Computed values

Formula & Symmetry & Theory & Result \\
\hline
La2GaSbO7 & Imma, No. 74 & DFT-r2SCAN & gallium 4p occupation number per atom 0.8; occupied Ga 4p band centre relative to the VBM -3.12 eV; antimony 5s occupation number per atom 0.7; occupied Sb 5s band centre relative to the VBM -8.03 eV; antimony 5p occupation number per atom 1.1; occupied Sb 5p band centre relative to the VBM -4.68 eV \\
MgAs2S4 & C2/m, No. 12 & r2SCAN+rVV10 & arsenic 4s occupation number per atom 1.8; occupied As 4s band centre relative to the VBM -10.98 eV; arsenic 4p occupation number per atom 2.8; sulfur 3p occupation number per atom 4.6; occupied S 3p band centre relative to the VBM -2.80 eV \\
Sc2ZrRu3Ge3 & Amm2, No. 38 & DFT-r2SCAN & germanium 4s occupation number per atom 1.3; DOS-weighted average of E − EF over occupied Ge 4s states -9.45 eV; germanium 4p occupation number per atom 3.0; DOS-weighted average of E − EF over occupied Ge 4p states -3.39 eV \\
C7H6N2S3 & P21/c & r2SCAN+rVV10 & carbon 2p occupation number per atom 2.6; occupied C 2p band centre relative to the VBM -6.07 eV; hydrogen 1s occupation number per atom 0.5; occupied H 1s band centre relative to the VBM -7.60 eV; nitrogen 2p occupation number per atom 4.1; occupied N 2p band centre relative to the VBM -6.09 eV \\